Simulation summary

We ran PBEsol+D3(BJ) on cubic ordered HgTe0.25S0.75 [P-43m] and found that its E_f is -0.18 eV/atom. When an ultrathin sheet of CdCl2-type CdBr2 [R-3m] (1 layer) is calculated with r²SCAN+D3(BJ), the average distance from each atom to its closest neighbor is 2.787 Å, the thickness d from the bottommost to the topmost atom is 3.143 Å and the a is 3.986 Å. When a Sb-on-S substitution (SbS) in monoclinic Pt3S2Se4 [C2/m] (1 in 6) is calculated with rev-vdW-DF2 (remark: doubtful: the average over energy may be far from the value at the Fermi level itself, and can even change the other way), the DOS near E_F (about ±0.4 eV) is 0.216 states/eV per atom. When an ultrathin sheet of rhombohedral Tl2O [R-3m] (1 layer) is calculated with PBEsol+D3(BJ), the E_vac − E_CBM is 3.84 eV. We ran WC on Ga2Al2SbAs3 [R3m] (remark: doubtful: it includes the strain energy of another functional's geometry) and found that its ΔE_mix vs. R3m GaAlSb2 and R3m GaAlAs2 is 17.77 meV/atom. We ran DFT (PBE) on a Si-on-P substitution (SiP) (site 1 of 5) in trigonal Ga3Al3P5As [P3m1] (20% Si) and found that its computed energy gap between occupied and unoccupied states is 0.000 eV. We ran r2SCAN meta-GGA on the (010) surface plane of orthorhombic Pb3SSe2 [Immm] (9.1 Å film) and found that its average distance from each atom to its closest neighbor is 2.952 Å, its z_max − z_min of the slab's atomic positions is 6.033 Å and its shortest interatomic distance is 2.868 Å. We ran r2SCAN meta-GGA on a neutral Si vacancy (VSi) (site 1 of 12) in monoclinic GeSi6 [Cm] (42-atom cell, Si-rich) (remark: doubtful) and found that its formation energy is 3.15 eV. When Cs2CdF4 [I4/mmm] is calculated with PBE0@PBE, the computed electronic band gap is 6.77 eV. We ran revPBE+D3(BJ) on an ultrathin sheet of tetragonal SnCuO2 [P4mm] (2 layers) (remark: doubtful) and found that its DOS near E_F (about ±0.2 eV) is 0.274 states/eV per atom. When monoclinic Ta3HfMn2Sb2 [Pm] is calculated with vdW-DF, the magnetic moment per atom is 0.36 μ_B/atom. When a (11-20)-cut slab of AlBAs2 (about 9 Å thick ({110} on the underlying cubic axes), with P for the outermost As) is calculated with HSE06 hybrid DFT, the VBM depth below vacuum is 5.40 eV.